Computed values

compound  space group  system  functional  vacuum work function [eV]
NiSiAs  F-43m  (110) surface, 5.9 Å film  LDA  5.09